Simulation summary

| crystal | space group | case | theory | remark | result |
|---|---|---|---|---|---|
| Al2CS | R3m | As at the C position, ε_biaxial = -2%, strain plane (0001) in the ordered-cell basis, doping level 1/7 | DFT (PBE) | - | unit cell dimension a 3.386 Å; unit cell dimension c 18.62 Å; ⟨d⟩ from the doped site to its 4 NNs 2.361 Å; ΔV_atom/V_atom 1.257 % |
| ZrAl2O5 | Cmcm | - | DFT (LDA) | - | ΔEf -3.44 eV/atom |
| Ga3AlAs3Sb | Pmm2 | - | DFT (PBEsol) | - | ΔEf -0.27 eV/atom |
| GaInTe2 | R-3m | (11-20) slab, d_slab = 4.2 Å | DFT (r2SCAN) | doubtful: it includes the strain energy of another functional's geometry | surface energy σ 0.08 J m-2 |
| Mg2CdZnO4 | P3m1 | - | MACE-MPA-0+D3(BJ) (machine-learned potential) | - | frequency of the lowest Γ-point optical mode (negative values denote imaginary frequencies) 48.12 1/cm |
| CrSiTe3 | R-3 | 2D form, number of layers: 1 | hybrid DFT (HSE06) | - | magnetic moment 0.60 μ_B/atom |
| AlSc3N4 | Cmmm | neutral missing N atom (next to 1 Al and 5 Sc), pure-element reservoirs, 32-atom supercell | DFT (r2SCAN) | - | formation enthalpy 4.05 eV |
| Mn2PAs | Pmc21 | (010) surface, 11.8 Å film | DFT (PBEsol) | - | surface energy σ 2.25 J m-2 |
| TiHfPb2O6 | P4/mmm | - | SevenNet-0+D3(BJ) (machine-learned potential) | - | average volume per atom 13.2 Å3/atom |
| BiSb3 | R3m | Ga substituting for Sb (next to 6 Sb), 1 in 21 | DFT (PBEsol) | - | unit cell dimension a 4.322 Å; unit cell dimension c 22.77 Å; ⟨d⟩ from the doped site to its 6 NNs 2.972 Å; ΔV_atom/V_atom -1.406 % |
| PtCuSn2 | Pnnm | (010) surface, 3.5 Å film | DFT (PBE) | doubtful: it includes the strain energy of another functional's geometry | surface energy σ 0.84 J m-2 |
| As2Se3 | P21/c | 2D form, number of layers: 1 | DFT (LDA) | - | ionization potential (IP) 5.47 eV |
| HfZr5Au2Ag | Fmm2 | (100) surface, 9.2 Å film | DFT (r2SCAN) | - | mean NN distance 2.877 Å; film thickness (nucleus to nucleus) 6.837 Å; closest atom–atom distance 2.829 Å |
| Ga5CuSe8 | P-42m | neutral missing Se atom (next to 3 Ga), pure-element reservoirs, 28-atom supercell | vdW-DF2 | doubtful: it includes the strain energy of another functional's geometry | formation enthalpy 1.38 eV |
| MgZn2-type Os2Zr | - | neutral missing Zr atom, Os-rich case, periodic cell with 36 atoms | DFT (PBE) | - | formation enthalpy 2.80 eV |
| Cd4Te3Se | Pm-3m | - | DFT (PBEsol) | - | average volume per atom 25.9 Å3/atom |